Calculations on Sn on P's site in InAlP2 in P-4m2 with HSE06 yield a minimum Sn–Al interatomic distance in charge state +1 of 2.60 Å, an off-center displacement of Sn (charge state +1) of 0.25 Å, a minimum Sn–Al interatomic distance in charge state 0 of 2.58 Å, an off-center displacement of Sn (charge state 0) of 0.13 Å, a minimum Sn–Al interatomic distance in charge state -1 of 2.56 Å and an off-center displacement of Sn (charge state -1) of 0.02 Å.